Within HSE06, KNpVO6 [C2] is found to have a calculated Eg^dir of 3.64 eV. C15H15BrO3 [P2_1] was studied in HSE06, where its calculated Eg^dir equals 4.21 eV and its calculated band gap with SOC equals 4.21 eV. Within HSE06, CaTi4O8 [C2/m] is found to have a calculated Eg^dir of 1.53 eV. YBi2InO6 [P2_1/c] was studied in HSE06, where its calculated Eg^dir equals 4.05 eV, its calculated band gap with SOC equals 3.61 eV and its calculated min. direct gap (incl. SOC) equals 3.65 eV. Within HSE06, Ba3HfNb4O15 [P4bm] is found to have a calculated Eg^dir of 3.68 eV, a calculated band gap with SOC of 3.65 eV and a calculated min. direct gap (incl. SOC) of 3.65 eV. Si2SeS3 [Cm] was studied in HSE06, where its calculated Eg^dir equals 3.80 eV and its calculated band gap with SOC equals 3.48 eV. Within HSE06, Sr6Mg7H26 [C2/m] is found to have a calculated Eg^dir of 4.32 eV and a calculated band gap with SOC of 3.94 eV. PbBi2Ta2O9 [Cmcm] was studied in HSE06, where its calculated Eg^dir equals 3.74 eV, its calculated band gap with SOC equals 3.03 eV and its calculated min. direct gap (incl. SOC) equals 3.62 eV. C14H12S6 [C2/c] was studied in r2SCAN+rVV10, where its calculated Eg^dir equals 2.15 eV. TlIn2AlF6 [P-1] was studied in r2SCAN, where its calculated Eg^dir equals 2.73 eV and its calculated band gap with SOC equals 2.29 eV. Cu2HgSnTe2S2 [C2] was studied in HSE06, where its calculated Eg^dir equals 0.56 eV, its calculated band gap with SOC equals 0.47 eV and its calculated min. direct gap (incl. SOC) equals 0.47 eV. C12H14AgN7O3 [C2/c] was studied in HSE06, where its calculated Eg^dir equals 3.24 eV and its calculated band gap with SOC equals 3.17 eV. Within HSE06, K3Cr2P3S12 [P2_1/c] is found to have a calculated Eg^dir of 3.08 eV. Within HSE06, Mg3SeS2 [Cc] is found to have a calculated Eg^dir of 4.08 eV and a calculated band gap with SOC of 4.03 eV. TlAgGa2Cl8 [R-3] was studied in r2SCAN+rVV10, where its calculated Eg^dir equals 3.86 eV and its calculated band gap with SOC equals 3.65 eV. Ba3LaYS6 [R-3c] was studied in HSE06, where its calculated Eg^dir equals 3.15 eV and its calculated band gap with SOC equals 3.08 eV. BiIn2Te4 [I4/m] was studied in r2SCAN+rVV10, where its calculated Eg^dir equals 0.91 eV and its calculated band gap with SOC equals 0.34 eV. Within HSE06, CsNaLiAs [P2_1/m] is found to have a calculated Eg^dir of 1.09 eV and a calculated band gap with SOC of 1.08 eV. Rb3LaSc2Se6 [C2/m] was studied in HSE06, where its calculated Eg^dir equals 3.04 eV, its calculated band gap with SOC equals 2.41 eV and its calculated min. direct gap (incl. SOC) equals 3.00 eV. Within r2SCAN, Sc2Ni2BiSb [Pm] is found to have a calculated Eg^dir of 0.30 eV and a calculated band gap with SOC of 0.25 eV. Within r2SCAN+rVV10, C12H16N2O4Se [C2] is found to have a calculated Eg^dir of 4.26 eV. Rb2KNi2F7 [I4/mmm] was studied in HSE06, where its calculated Eg^dir equals 6.29 eV. RhPuF6 [R-3] was studied in HSE06, where its calculated Eg^dir equals 2.54 eV. Within HSE06, Sr2LaWO6 [P-1] is found to have a calculated Eg^dir of 0.61 eV.